Simulation summary

An ordered monolayer of the thiol C12H23F3S (R-SH → RS* + H*, R = 12,12,12-trifluorododecyl, H* on a surface anion) on bare monoclinic ZrO2(-111) (4.51 molecules per nm², 2 per cell) was studied in r²SCAN+rVV10 on rev-vdW-DF2 geometries (remark: this kind of calculation missed its lab check; such changes were mostly too negative; protons moved, so the layer isn't quite the equation's product), where its WF shift vs. uncoated substrate (flat-band vacuum-level step) equals 0.92 eV. A C atom (in C5H5; bonded to 2 C, and to Si of the surface) of reacted MgCp2 (turned into C10H10ClMg (with Cl from the slab, on Cl and Si)) on Si0.5Ge0.5(100)-(2×1), with one Cl on each dimer atom (coverage 0.82 per nm²) was studied in r²SCAN ΔSCF on r²SCAN+rVV10 geometries (remark: its lab check passed, but had no case like this; one random arrangement of the alloy; other products may be lower; less sure, as electrons probably drifted into a level that the hole pulls down), where its binding energy Eb of the carbon 1s level with respect to the vacuum level of the surface without adsorbates (calibrated to one measured line) equals 289.25 eV. An O atom (bonded to 2 In and 2 Zn; 3.36 Å from the defect) at an O vacancy with one H 2.5 Å away (charge -1; as H on metal; the missing O was bonded to 2 In and 2 Zn; the metals nearest to the vacant site are In at 1.7 Å, Zn at 1.8 Å, In at 2.1 Å, Zn at 2.3 Å and Ga at 3.4 Å) in InGaZnO4 (amorphous, low density, 5.24 g/cm³) was studied in DFT (r2SCAN) (remark: such values missed their lab check; a learned potential made the glass; it may ionize in a larger cell; metals trap two of the electrons, and in HSE06 such forms are almost never as stable as charge +1), where its nuclear quadrupole coupling constant C_Q of ¹⁷O equals 2.01 MHz and its asymmetry ηQ of the quadrupole coupling tensor equals 0.73. Within DFT (r2SCAN), Ni on In's site at the P core of the Lomer edge dislocation in InP (space group F-43m) (Burgers vector 1/2⟨110⟩, line along ⟨110⟩, glide plane (001), core structure: 5/7 ring, one defect per 16.7 Å of line) (remark: the crystal between the cell's cores is strongly sheared) is found to have a distance between Ni and its closest neighboring atom at the core, charge -1 of 2.23 Å, a q_Löwdin(Ni) at the dislocation core, defect charge q = -1 of 0.78 e, a m_Hirshfeld(Ni) at the dislocation core, q = -1 of 1.12 μB, a distance from the dislocation core center to the most stable site, q = -1 of 2.4 Å and an excess Voronoi volume of its most stable site in the clean dislocation core, for charge state -1 of -5.1 %. the reaction Al(CH3CH(CH2)CH3)2F* → Al(CH3CH(CH2)CH3)2* + F* on Al-terminated Ni2Al3(10-11) was studied in RPBE//rev-vdW-DF2, where its intrinsic activation energy of the surface step, from the adsorbed reactant equals 0.62 eV and its TS energy vs. gas-phase reactant equals -0.22 eV. Si on Hf's site next to Si on Hf's site in HfO2 (space group Pca21) (charge +1, spin 1/2, about C1 symmetry, nucleus: O with 1 Si at 1.81 Å and 2 Hf at 2.32 to 2.65 Å, with the most spin) was studied in r²SCAN on HSE06 geometries (remark: a lower, rearranged state exists; the electron may be partly the host's own; in a test radical the isotropic part was over 25% off the all-electron value), where its ¹⁷O isotropic hyperfine coupling constant equals -88.9 MHz and its anisotropic ¹⁷O hyperfine coupling constant b (A∥ = a + 2b) equals -106 MHz. Pt diffusion in bulk hcp Ru was studied in DFT (PBEsol) (remark: the same calculation in r2SCAN missed its lab check), where its Ea (diffusion, incl. any defect formation) equals 5.34 eV. Within DLPNO-CCSD(T)/CBS//B3LYP-D4 plus ωB97M-V/SMD solvation, the Si-N bond-breaking step in wet etching of SiCN (modeled by the SiF3-N(CH3)SiH3 cluster) by liquid water (in neat water with 3 additional explicit waters, associative route) (remark: this method missed its lab check) is found to have a G(reactant complex) − G(separated reactants) at 25 °C of 27.1 kJ/mol, a Gibbs free energy of the first transition state (Si-O bond formation) relative to the separated reactants at 25 °C of 46.1 kJ/mol, a ΔG of the first intermediate (adduct) vs. separated reactants at 25 °C of 21.6 kJ/mol, a free energy of the hydrogen-transfer transition state TS2 with respect to the isolated reactants at 25 °C of 55.6 kJ/mol, a relative free energy at 25 °C of the adduct formed as the second intermediate, with the sum of the isolated reactants set to zero of -18.7 kJ/mol and a ΔG(separated reactants → product complex) at 25 °C of -56.7 kJ/mol. Within ωB97X-D3(BJ), the product complex of the gas-phase abstraction Mo((CH3)3CN)2Cl2 + H → Mo((CH3)3CN)2Cl + HCl (multiplicity = 2) is found to have a ΔS(298 K, 1 bar) relative to separated reactants of -78.1 J/(mol K), a total Hirshfeld charge of the reactant 1 fragment of -0.13 e and a sum of atomic spin populations over the first reactant of 0.99. Within hybrid DFT (HSE06), a complex of Ca substituting for Al and interstitial H (Ca_Al–H_i) in wurtzite aluminum nitride (space group P63mc, No. 186) (spin state with total moment 0 μB for defect charge 0 and 1 μB for defect charge -1, metastable form of the defect at charge -1) (remark: one charge is never the lowest (negative U); one vibration describes it poorly; such values missed their lab check) is found to have a mean number of phonons emitted (Huang–Rhys factor) on relaxing in charge state 0 from the charge -1 geometry of 23, an effective phonon frequency ħΩ for charge state 0 in the 0/-1 configuration coordinate diagram of 154 meV, an effective phonon frequency ħΩ for charge state -1 in the 0/-1 configuration coordinate diagram of 72 meV and a photoluminescence linewidth at 0 K for recombination of a valence-band hole with the defect in charge state -1 of 1.06 eV. An O atom (bonded to 2 In and 1 Zn; 3.66 Å from the defect) at an O vacancy holding one H (charge -1; as H on metal; the missing O was bonded to 3 In and 1 Zn; nearest metals In at 2.0 Å, Zn at 2.2 Å, In at 2.3 Å, In at 2.3 Å and Ga at 3.0 Å) in amorphous In-Ga-Zn oxide (In:Ga:Zn = 3:1:1) was studied in LAK on r²SCAN geometries (remark: such values missed their lab check; a learned potential made the glass; it may ionize in a larger cell; metals trap two of the electrons, and in HSE06 such forms are almost never as stable as charge +1; includes a lasting rearrangement of the glass), where its nuclear quadrupole coupling constant C_Q of ¹⁷O equals 5.53 MHz. A complex of Mg substituting for Si and antisite Si on the N sublattice (MgSi–SiN) in β-silicon nitride (space group P63/m, No. 176) (3-coordinate N site, mean N–Si bond length 1.73 Å, spin-only moments 1 μB (charge +2) and 0 μB (charge +1), charge +2 in a higher-lying local minimum) was studied in DFT (r2SCAN) (remark: such barriers missed their lab check, and real ones can be far lower), where its ΔEb for e⁻ capture (Marcus), initial charge state +2 equals 1.92 eV, its classical hole capture barrier at charge +1 from the configuration coordinate diagram equals 0.00 eV and its nonradiative hole capture barrier in the Marcus approximation, charge state +1 before capture equals 0.01 eV. Bi on Si's site next to interstitial F in diamond cubic Si (space group Fd-3m) (in its lowest form at each charge) was studied in DFT (r2SCAN) (remark: the pair may not be bound; one charge would lose its carrier to a band), where its (0/+2) charge transition level above the VBM equals -0.11 eV, its linear pressure coefficient of ε(+2/0) − E_VBM equals -19 meV/GPa and its pressure derivative of the (+2/0) level depth below the conduction-band minimum equals 1 meV/GPa. A Mg atom (bonded to 4 N, and to O of the surface) of intact adsorbed bis(N,N'-diisopropylacetamidinato)magnesium on α-cristobalite SiO2(101) with 4.9 single silanols per nm² (coverage 0.61 per nm²) was studied in HSE06 ΔSCF on r²SCAN+rVV10 geometries (remark: not checked against measurements; at best metastable, as a reacted form is lower), where its core-level Mg 2p3/2 binding-energy shift (relative to Mg bonded to 4 N in gaseous Mg(iPr-amd)2) equals 0.95 eV. Within G0W0@ωB97X-D3(BJ)//ωB97X-D3(BJ), gaseous Co(OH) (name: hydroxocobalt) (remark: not checked against measurements; spin-contaminated) is found to have a BE of occupied level 13 (levels counted from the highest, degeneracies grouped) of 15.1 eV, a BE of occupied level 14 (levels counted from the highest, degeneracies grouped) of 15.4 eV and a BE of occupied level 15 (levels counted from the highest, degeneracies grouped) of 29.0 eV. An ordered monolayer of the sulfonic acid C18H38O3S (R-SO3H → RSO3* + H*, R = octadecyl, H* on a surface anion) on bare wurtzite ZnO(10-10) (3.98 molecules per nm², 2 per cell) was studied in rev-vdW-DF2 (remark: this kind of calculation missed its lab check), where its z_max(molecules) − z_max(uncoated surface), excluding H atoms equals 19.5 Å.